rev-vdW-DF2//r²SCAN+rVV10 run on β-Si3N4(0001) with NH2 at 6.0 × 10¹⁴ cm⁻² and NH at 6.0 × 10¹⁴ cm⁻², reaction Al-N-H* + SiH2Cl2 → Al-N-SiH2Cl* + HCl (next cycle's ligand exchange; following N-H* + AlMe3 → N-AlMe2* + CH4 and then N-AlMe2* + NH3 → N-AlMe(NH2)* + CH4 and then N-AlMe(NH2)* + NH3 → N-Al(NH2)2* + CH4; the grafted Al is bonded to one N and two NH2 of the surface), 1.50 nm² supercell (remark: not checked against measurements) finished: energy of adsorption of the unreacted species (exothermic taken as negative) = -1.29 eV, energy of reaction ΔEr (reactants and products both separated) = -0.10 eV, relative energy of the adsorbed product state before desorption (separated reactants = 0) = -0.85 eV, volatile by-product desorption energy = 0.75 eV
ωB97M-V//r²SCAN+rVV10 run on Cl2 adsorbed on bare monoclinic HfO2(001), coverage 0.95 per nm², reacted: split into Cl (on Hf) and Cl (on O), 1 Cl-Cl bond opened (remark: not checked against measurements; the surface is metastable, as it has a lower form; other products may be lower) finished: E_ads for reactive adsorption from the gas phase (negative if exothermic) = -2.31 eV
rev-vdW-DF2 run on WOCl4 on clean CoSi2(111) with a Si-Co-Si trilayer termination, molecular adsorption, coverage 0.91 nm⁻² (remark: partly dissociated, with a bond stretched by over 18%; at best metastable, as a reacted form is lower in r2SCAN+rVV10) finished: shortest interfacial W-Si bond, adsorbate W to substrate Si = 2.53 Å
RPBE run on Fe [Im-3m], Cl_{i} migration, ferromagnetic, highest transition state on the 3D diffusion path, Cl with 6 Fe neighbors finished: ħω of Cl (softer of two modes perpendicular to the path, fixed host) = 41 meV, higher vibrational energy ħω of Cl perpendicular to the migration path (host atoms fixed) = 58 meV
r²SCAN on HSE06 geometries run on low quartz (SiO2), (Cu_{i}–Zr_{Si}) defect complex, charge 0, spin 1/2, about C1 symmetry, nucleus: O with 1 Si at 1.59 Å and 1 Zr at 2.00 Å, 2.44 Å from the atom with the most spin (remark: this charge is never the stable one; in a test radical the isotropic part was over 25% off the all-electron value) finished: isotropic ¹⁷O hyperfine constant A_iso = -52.6 MHz, anisotropic ¹⁷O hyperfine coupling constant b (A∥ = a + 2b) = -16.1 MHz
r²SCAN+rVV10//rev-vdW-DF2 run on elementary step Si2H6* + Cl* ⟶ SiH3SiH2* + HCl* on Cl-precovered Ru(0001) at 5.9 Cl per nm², surface cell area 1.02 nm² (remark: not checked against measurements; an adsorbate has partly split; it may split as it lands) finished: reaction energy relative to isolated adsorbed species, without coadsorbate interactions = 0.40 eV
DFT-PBEsol run on adsorbate-free Mo(110), band of the skeletal bend at O bonded to Al, C and two Mo (mixed with the rock of CH3 bonded to C; one mode per cell) at the reacting site after the step AlMe2(OiPr) → AlMe(OiPr)* + Me*, cell area 1.1 nm² (remark: such values missed their lab check in r2SCAN+rVV10; the product may have lower forms) finished: ω_harm = 528 cm^-1
hybrid DFT (HSE06) run on InAlP2 [P-4m2], B_{In} finished: shortest B–P bond length, q = 0 = 2.09 Å, B displacement from the ideal lattice site, charge state 0 = 0.01 Å